Calculated properties

hydroxylated m-ZrO2(-111) slab with 4.5 bridge-bonded OH per nm² of surface, surface Zr atom (bonded to 6 O, and to S of the adsorbate; 1.6 Å below the adsorbate-free surface's top heavy atom) beside intact adsorbed H2S, coverage 0.75 per nm²; r²SCAN on r²SCAN+rVV10 geometries (remark: at best metastable, as a reacted form is lower); atoms-in-molecules (AIM) charge on Zr in the ground state 2.62 e; Bader charge on core-ionised Zr, counting the hole's positive charge 2.66 e
RuTi (Pm-3m, #221), Zr diffusion via vacancies, on Ti's site, paired with a vacancy of Ti; r2SCAN; Bader charge on Zr in the most stable configuration 1.52 e; m_Zr, lowest-energy state 0 Bohr magnetons; defect-induced volume change upon relaxation, lowest-energy state -0.2 Å³; minimum Zr-Ru distance in the ground state 2.66 Å; minimum Zr-Ti distance in the ground state 3.10 Å
hydroxylated hexagonal La2O3(0001) (10.0 OH/nm²), Zr atom (in C6H16N2Zr; bonded to 2 N, and to 3 O of the surface) of the adsorbed product of the step O-H* + O-Zr(NEtMe)3* → (O)2Zr(NEtMe)2* + HNEtMe (earlier: Zr(NEtMe)4 binds at O-H and loses NEtMe as HNEtMe), coverage 0.83 per nm²; r²SCAN on r²SCAN+rVV10 geometries (remark: one of several forms of this termination; the surface is metastable, as it has a lower form; the product may have lower forms); atoms-in-molecules (AIM) charge on Zr in the ground state 2.46 e
ruthenium aluminide (Pm-3m, #221), Zr diffusion via vacancies, on Al's site, paired with a vacancy of Al; r2SCAN (remark: a structure wasn't relaxed in its final electronic state); Bader charge on Zr at the saddle point 1.58 e; local magnetic moment on Zr in the transition state 0 Bohr magnetons; relaxation volume at the saddle point 9.7 Å³; shortest Zr-Ru interatomic distance at the saddle point 2.65 Å; shortest Zr-Al interatomic distance at the saddle point 3.00 Å